Calculated properties

Cu3O (P6322, #182) | MACE-MPA-0 (machine-learned potential) | lowest zone-centre optic mode frequency (negative when imaginary): 71.35 cm⁻¹
Ag2Cl6GePb (R3, #146) | evGW@r2SCAN | calculated energy band gap: 5.66 eV
AgMg2Sc3 (P4/mmm, #123) | PBEsol | heat of formation: -0.12 eV per atom
Ta6C5 (C2/m) | r2SCAN | average nearest-neighbor distance at the 5-coordinate Ta site: 2.208 angstrom
ScAlN2 (P2/m) | GW (G0W0 from HSE06) | calculated energy band gap: 2.32 eV
Mg5Se8Sn3 (R-3m, #166) | sX-LDA | calculated energy band gap: 0.43 eV
Ga2NiPdTi2 (P-6m2, #187), at 12 GPa | HSEsol | calculated energy band gap: 0.00 eV
F2GaO6ScSe2 (Pm, #6) | r2SCAN+D3(BJ)-ATM | calculated minimum vertical band gap: 4.183 eV
Li2GeS3 (Imm2) | PBEsol | mh* (harmonic average over directions): 1.032 m_0 | G_Hill: 11.64 GPa | Hill Young's modulus EH: 31.70 GPa | Poisson's ratio (Voigt–Reuss–Hill average): 0.362 | polycrystalline longitudinal sound velocity: 4.588 km/s
GePb5Sn2 (P3m1, #156) | HSE06 | heat of formation: 0.25 eV per atom
InGaBi2 (P-4m2) | TASK | density of electronic states g(E) within roughly 0.2 eV on either side of the Fermi level: 0.028 states/eV per atom
Ba3Bi4Cu2Mg2 (P-3m1, #164) | HSE06 | heat of formation: -0.75 eV per atom
Ag2P4Sn2Sr3 (P-3m1, #164) | HSE06 | volume: 24.8 Å³/atom
hexagonal MoTe2, uniaxial [1-100] strain of -0.5% | r2SCAN+rVV10 | E(ε) − E(0): 0.245 meV/atom | uniaxial stress (tension positive): -0.607 GPa
GeSiSn2 (R3m, #160), (0001) plane strained biaxially by +3% | GFN1-xTB (tight binding) | volume: 28.8 Å³/atom
Au7Ni (Fm-3m, #225) | EAM (force field) | volume: 16.3 Å³/atom
S3SeTl3V (R3m, #160) | r2SCAN | total (electronic + ionic) dielectric constant: 21.1
AsCd2P2SbSn2 (C2, #5) | PBEsol | lowest zone-centre optic mode frequency (negative when imaginary): 43.84 cm⁻¹
Na2LiRhH6 (P-3m1) | PET-MAD-S 1.6 (machine-learned potential) | G_Hill: 10.27 GPa | Hill Young's modulus EH: 26.62 GPa | elastic stiffness c11: 51.49 GPa | elastic stiffness c12: 12.48 GPa | elastic stiffness c13: -1.16 GPa | elastic stiffness c33: 72.05 GPa
AuNNb3 (Pm-3m, #221) | PBEsol | heat of formation: -0.66 eV per atom
ZrW2S5Se (Cm), +2.25% biaxial strain in the (001) plane | rev-vdW-DF2 | ⟨σ∥⟩ (tension positive): 2.405 GPa
Hf4RhCu (P4/mmm) | PBEsol | density of electronic states g(E) within roughly 0.2 eV on either side of the Fermi level: 0.576 states/eV per atom | G_Hill: 61.83 GPa | Hill Young's modulus EH: 162.2 GPa | elastic stiffness c11: 222.3 GPa | elastic stiffness c12: 103.1 GPa | elastic stiffness c13: 113.0 GPa
Hf2TaIr (P4/mmm), on the lattice of Hf2TaNi | PBEsol (remark: without LO-TO splitting) | ω_max(Γ): 189 cm⁻¹
Al6Ge2Pt (P-62m, #189) | PET-OMAD-S (machine-learned potential) | volume: 16.7 Å³/atom
Al3AsIn4P6 (R3m, #160) | PET-OMAD-S (machine-learned potential) (remark: without LO-TO splitting) | ω_max(Γ): 435 cm⁻¹
AlN3Sc2 (C2/m, #12), [010]–[100] shear strain: +2.25% | r2SCAN+rVV10 | E(ε) − E(0): 2.377 meV/atom | shearing stress (τ): 3.268 GPa
Hg3Zn2STe4 (Cm) | optB88-vdW | volume: 32.1 Å³/atom
ClKSSr (R3m, #160) | PBEsol | G_Hill: 16.00 GPa | Hill Young's modulus EH: 40.16 GPa | elastic stiffness c11: 53.92 GPa | elastic stiffness c12: 17.51 GPa | elastic stiffness c13: 17.09 GPa
BaO6SnW (P312, #149) | r2SCAN+D3(BJ)-ATM | mh* (harmonic average over directions): 1.970 m_0
Ti2NbSn (Ama2) | WC (remark: doubtful: it includes the strain energy of another functional's geometry) | heat of formation: -0.29 eV per atom
Cu2CdSiSTe2Se (Cm) | PBEsol (remark: doubtful: the gap is so narrow that the bands may be inverted) | effective mass of electrons: 0.08 m_0
AlBGa4N6 (R3, #146), +2% [0001] uniaxial strain, lateral dimensions fixed | r2SCAN | mean nearest-neighbour distance: 1.792 angstrom | shortest B–neighbor distance in the first coordination shell: 1.647 angstrom | first-shell B bond distance (max.): 1.709 angstrom